When the band of the N-H stretch of NH bonded to three Ta (12 modes per cell) on θ-TaN(0001), with a full layer of NH in the places of the next N (0.9 nm² cell) is calculated with rev-vdW-DF2 (remark: such values missed their lab check in r2SCAN+rVV10; an idealized termination), the harmonic vibrational frequency (intensity-weighted average) is 3384 1/cm.